Calculated properties

| Formula | Case | Functional | Remark | Result |
|---|---|---|---|---|
| methylated amorphous SiO2 with 2.8 Si-CH3/nm² and 1.4 OH/nm² (model of SiOCH) | reaction O-H* + MoOF4 → O-MoOF3* + HF, slab cell with a surface area of 1.45 nm² | r2SCAN+rVV10 | one patch of a glass that a learned potential made; the slab may have a lower form | H–F separation at the saddle point for the bond that forms 1.17 Å; Mo–O separation at the saddle point for the bond that forms 2.06 Å; dTS(O–H) of the bond cleaved in the reaction 1.19 Å; dTS(Mo–F) of the bond cleaved in the reaction 2.17 Å; minimum possible magnitude of the transition state's imaginary frequency 662 cm^-1; zero-point energy difference between the transition state and the separated reactants -0.07 eV |
| amorphous In-Zn-O with In:Zn = 1:5 | Zn atom (bonded to 4 O at 1.89 to 2.31 Å), melt-quench model no. 2, without defects | LAK on r2SCAN geometries | such values missed their lab check; a learned potential made the glass; the sign means little, as η is near 1 | C_Q(⁶⁷Zn) 36.4 MHz |
| bare Cu(111) | C atom (in C6H6N; bonded to H and 2 C; one of 4 alike) of the adsorbed product of the step aniline → NHPh* + H* (aniline dissociates at a bond to H), coverage 1.14 per nm² | RPBE ΔSCF on r2SCAN+rVV10 geometries | not checked against measurements; the product may have lower forms | C 1s XPS chemical shift, vacuum-referenced by adding the adsorbate-free surface's work function, with respect to C bound to H and 2 C in gas-phase aniline (1.39 and 1.40 Å from its heavy neighbours) -1.02 eV |
| unimolecular decomposition of PtOCl2(g) to PtCl2(g) and O(g) | - | CCSD(T)//ωB97X-D3(BJ) | not checked against measurements; a ground state's spin is unsure | bond dissociation energy at 0 K 2.49 eV |
| reaction Si2H6* → 2 SiH3* on Si-terminated C54-TiSi2(111) precovered with 4.4 CH3CH(CH3)O per nm² | lateral cell area: 1.36 nm² | r2SCAN+rVV10//rev-vdW-DF2 | the same calculation in rev-vdW-DF2 missed its lab check on clean surfaces' barriers; the surface itself rearranges; an adsorbed state may be short-lived; the layer has a lower arrangement that the search missed; counts from the reactant's rearranged layer; the top may be too high, as its layer is in a higher form than the reactant's; the search may have missed a lower arrangement of the layer; only an estimate, as no saddle converged | reverse activation barrier from the separately adsorbed products 0.50 eV |
| gaseous MnI(CO)5 | name: pentacarbonyliodomanganese | r2SCAN-D4//ωB97X-D3(BJ) | not checked against measurements; probably a little low, as the bonds to iodine come out too short | anion vertical detachment energy 2.41 eV |
| amorphous Ga-Zn oxide (Ga:Zn = 1:1) | Ga atom (neighbours O at 1.80, 1.83 and 1.87 Å; nearest metal Zn at 2.65 Å; 1.49 Å from the defect) with the most spin in its sphere at an O vacancy (charge +1; the missing O was bonded to 1 Ga and 2 Zn; nearest metals Ga at 1.5 Å, Zn at 2.1 Å, Zn at 2.2 Å, Ga at 2.9 Å and Ga at 3.2 Å) | HSE06 on r2SCAN geometries | not checked against measurements; a learned potential made the glass; this method's Ga and In couplings were 30 to 70% too small in two measured radicals; the isotropic part lacks core polarization; this form is never the stable one in HSE06 | isotropic hyperfine parameter for ⁶⁹Ga 1127 MHz; principal ⁶⁹Ga hyperfine coupling constant of smallest magnitude 1062 MHz; principal value of A(⁶⁹Ga) with the second-largest magnitude 1070 MHz; principal ⁶⁹Ga hyperfine coupling constant of largest magnitude 1249 MHz |
| reaction IrCp(CO)2(g) + 10 HCOOH(g) → Ir(s) + 17 CO(g) + 15/2 H2(g) + 5 H2O(g) | - | CCSD(T) with measured sublimation enthalpies | - | ΔH_298K for the reaction 8.60 eV |
| the gas-phase dissociative electron attachment e⁻ + C2H3F → C2H3 + F⁻ | parent molecule: fluoroethylene | CCSD(T)//ωB97X-D3(BJ) | not checked against measurements | thermodynamic threshold (T = 0 K) 1.93 eV |
| amorphous InGaZnO4 with 6.9 OH/nm² | MoO2Cl2 adsorbed on a full inhibitor layer of aniline (bound by aniline + OH* → C6H6N* + H2O; 4.3 per nm²), less one molecule per cell,, slab cell with a surface area of 1.16 nm² | HSE06-D3(BJ)//r2SCAN+rVV10 | not checked against measurements; one patch of a glass that a learned potential made; the slab has a lower form | molecular ΔE_ads (negative for binding) -1.22 eV |
| one N atom replacing one O atom in amorphous In-Zn oxide (In:Zn atomic ratio 1:1) | at an O site with original In–O bond lengths of 2.08, 2.09, 2.26 and 2.33 Å | HISS | a learned potential made the glass; not checked against measurements, and a related check on crystals missed; a single hole may be bound too weakly; one site in one model; includes a lasting rearrangement of the glass | effective U parameter (correlation energy) 0.33 eV |
| gas-phase cleavage of Rh(SiH3)(CO)4⁺ into Rh(CO)4 and SiH3 with charge retention on SiH3 | - | ωB97M-V//ωB97X-D3(BJ) | not checked against measurements | ΔE_diss(0 K) 2.90 eV |
| isolated slab with 8 metal-atom layers built from bulk P21/c Hf0.5Zr0.5O2 in the (011) orientation | ordering: alternating Hf/Zr planes, biaxial strain: -1.5%, adsorbates: none | r2SCAN+rVV10 | not checked against measurements | effective coordination number (ECoN) of cation layer 1 from the higher-vacuum-level surface 5.2; effective coordination number (ECoN) of cation layer 2 from the higher-vacuum-level surface 6.0; effective coordination number (ECoN) of cation layer 3 from the higher-vacuum-level surface 6.7; effective coordination number (ECoN) of cation layer 4 from the higher-vacuum-level surface 6.7; effective coordination number (ECoN) of cation layer 5 from the higher-vacuum-level surface 6.7; effective coordination number (ECoN) of cation layer 6 from the higher-vacuum-level surface 6.7 |
| surface reaction SiCl3CH2CHCH2_ads → SiCl2CH2CHCH2_ads + Cl_ads on CoSi(100), Co/Si termination | - | harmonic transition-state theory on rev-vdW-DF2 | this method missed its lab check on barriers; DFT didn't follow the whole path | log₁₀(k_−1/s⁻¹), reverse step, per site with θ = 1 for each reacting adsorbate, T = 300 °C 0.2; common logarithm of the reaction probability per molecule striking the surface from the gas at 300 °C 0.0 |
| fluorinated m-HfO2(-111), F areal density 18.3 × 10¹⁴ cm⁻² | reaction Hf* + F* + NH3(g) → Hf(NH2)* + HF(g) at a top Hf atom (originally bonded to already come out onto the surface, 6.3 Å from its site, and has 6 F), surface: rebuilt, cell area: 1.31 nm² | RPBE//r2SCAN+rVV10 | not checked against measurements; the surface has many rebuilt forms, and lower ones may exist; the surface is metastable, as it has a lower form | ΔE of ligand uptake 1.01 eV |
| Rh + Os system (two neutral atoms in free space) | lowest electronic state found, unrestricted calculation | scalar-relativistic MP2 | unlike r2SCAN's | 2M_S at R = 1.8 Å 1 |